{"compound": "Hf2GeSiO8", "space_group": "Cmmm, No. 65", "method": "DFT (r2SCAN)", "calculated E_gap [eV]": 2.2}
{"compound": "SnPbSSe", "space_group": "Pmn21, No. 31", "system": "m/n superlattice, m = 4, n = 4", "method": "DFT (LDA)", "average volume per atom [Å³ per atom]": 25}
{"compound": "Cs2Se (cesium selenide)", "space_group": "Fm-3m, No. 225", "method": "DFT (PBEsol)", "ΔEf [eV atom⁻¹]": -1.1}
{"compound": "InS (indium sulfide)", "system": "atomically thin sheet, 2L, θ = 180°, S atop S", "method": "SevenNet-l3i5+D3(BJ) (machine-learned potential)", "bilayer binding energy [J/m2]": 0.181}
{"compound": "Al2PAs", "space_group": "R3m, No. 160", "method": "WC", "elastic-constant Debye temperature TD [K]": 442.5}
{"compound": "NiTa2 intermetallic", "space_group": "Fm-3m, No. 225", "method": "DFT (PBEsol)", "DOS near EF (about ±0.4 eV) [states/eV per atom]": 1.225}
{"compound": "Mn2Pt3Ni3 intermetallic", "space_group": "Pmmm, No. 47", "method": "WC", "magnetic moment per atom [μ_B/atom]": 1.1}
{"compound": "Ga2AlInN2As2", "space_group": "P3m1, No. 156", "system": "m/n superlattice, m = 3, n = 3", "method": "PET-OMat-S (machine-learned potential)", "average volume per atom [Å³ per atom]": 18}
{"compound": "CsLaHf2O6 (cesium lanthanum hafnium oxide)", "space_group": "Amm2, No. 38", "method": "DFT (PBE)", "ρ [g/cm³]": 8.175, "nearest-neighbor distance averaged over all atoms [Å]": 2.214, "lattice parameter a [Å]": 8.363, "unit cell dimension b [Å]": 5.912, "c lattice constant [Å]": 5.956, "mean interatomic distance between hafnium and its 6 nearest neighbouring atoms [Å]": 2.111}
{"compound": "CsCaYTe3", "space_group": "Cmcm", "method": "DFT (PBE)", "ΔEf [eV atom⁻¹]": -1.4}
{"compound": "Y3SiGeF", "space_group": "P-4m2", "system": "2 + 2 superlattice", "method": "DFT (PBEsol)", "DOS near EF (about ±0.4 eV) [states/eV per atom]": 0.675}
{"compound": "Bi2Te3 (bismuth telluride)", "system": "atomically thin sheet, double layer, interlayer rotation 180°, Te over a subsurface Te site", "method": "RPBE+D3", "calculated smallest valence-to-conduction band gap at the same k-point [eV]": 0.668}
{"compound": "ZrNbSi2 (zirconium niobium silicide)", "space_group": "Immm, No. 71", "method": "PET-MAD-S 1.6 (machine-learned potential)", "ΔEf [eV atom⁻¹]": -0.4}
{"compound": "Al2TeSe", "system": "atomically thin sheet, parallel bilayer, Se-on-Te stacking", "method": "HSE06@PBE", "remark": "doubtful", "electron affinity (EA) [eV]": 3.4}
{"compound": "ScAg2Mg intermetallic", "space_group": "Fm-3m, No. 225", "method": "r2SCAN+rVV10", "DOS near EF (about ±0.4 eV) [states/eV per atom]": 0.594}
{"compound": "ScSbTe3", "system": "atomically thin sheet, 2L, θ = 180°, Te atop Sb", "method": "DFT (LDA)", "remark": "doubtful: the gap is so narrow that the bands may be crossed or inverted", "calculated E_gap [eV]": 0.0}
{"compound": "CsRbSn2Br6 (cesium rubidium tin bromide)", "space_group": "P4/mmm, No. 123", "system": "m/n superlattice, m = 1, n = 1", "method": "DFT (LDA)", "ΔEf [eV atom⁻¹]": -1.5}
{"compound": "GeSb2Te4", "system": "atomically thin sheet", "method": "TPSS", "remark": "doubtful", "E_vac − E_VBM [eV]": 4.6}
{"compound": "In2PSb", "space_group": "P-4m2, No. 115", "method": "PET-MAD-S 1.6 (machine-learned potential)", "c44 [GPa]": 32.29, "highest zone-center phonon frequency of the computed cell [1/cm]": 278.9}
{"compound": "Mn2FePdNi4", "space_group": "P-4m2", "system": "1 + 1 superlattice", "method": "DFT (PBEsol)", "magnetic moment per atom [μ_B/atom]": 1.5}
{"compound": "GaSe (gallium selenide)", "system": "atomically thin sheet, 2L, θ = 180°, Se atop Ga", "method": "PBEsol+D3(BJ)", "electron affinity (EA) [eV]": 3.7}
{"compound": "BaSrZr2O6 (barium strontium zirconium oxide)", "space_group": "Pmma, No. 51", "system": "m/n superlattice, m = 2, n = 2", "method": "LAK", "remark": "doubtful: it includes the strain energy of another functional's geometry", "ΔEf [eV atom⁻¹]": -3.6}
{"compound": "Al3SbAs2", "space_group": "P3m1, No. 156", "method": "PET-OMAD-S (machine-learned potential)", "average volume per atom [Å³ per atom]": 25}
{"compound": "Ge2SbBiSe5", "system": "atomically thin sheet, parallel bilayer, Se-on-Sb stacking", "method": "RPBE", "calculated smallest valence-to-conduction band gap at the same k-point [eV]": 0.478}
{"compound": "BiSbSeTe2", "system": "atomically thin sheet, 2L, θ = 180°, Te atop Sb", "method": "PBE+D3", "remark": "doubtful", "electron affinity (EA) [eV]": 4.4}
{"compound": "Pd2AgSn intermetallic", "space_group": "Fm-3m, No. 225", "method": "SevenNet-l3i5 (machine-learned potential)", "average volume per atom [Å³ per atom]": 17}
{"compound": "TiReS2Se2", "space_group": "P3m1, No. 156", "method": "rev-vdW-DF2", "ρ [g/cm³]": 6.445, "nearest-neighbor distance averaged over all atoms [Å]": 2.459, "lattice parameter a [Å]": 3.350, "c lattice constant [Å]": 12.09, "mean interatomic distance between selenium and its 3 nearest neighbouring atoms [Å]": 2.549}
{"compound": "CaCl2 (calcium chloride)", "system": "atomically thin sheet, 2L, θ = 180°, Cl atop Cl", "method": "PBEsol+D3(BJ)", "E_vac − E_VBM [eV]": 8.0}
{"compound": "CoCuAs2P2", "space_group": "P-1, No. 2", "system": "m/n superlattice, m = 2, n = 2", "method": "DFT (PBEsol)", "DOS near EF (about ±0.4 eV) [states/eV per atom]": 0.324}
{"compound": "NaAgCl2 (sodium silver chloride)", "space_group": "P4/mmm, No. 123", "system": "m/n superlattice, m = 3, n = 3", "method": "DFT (r2SCAN)", "average volume per atom [Å³ per atom]": 21}
{"compound": "PtPdGe2", "space_group": "Pmc21", "method": "SCAN", "remark": "doubtful: it includes the strain energy of another functional's geometry", "ΔEf [eV atom⁻¹]": -0.6}
{"compound": "Hf2SnSiO8", "space_group": "I-4m2, No. 119", "method": "DFT (PBE)", "ΔEf [eV atom⁻¹]": -2.7}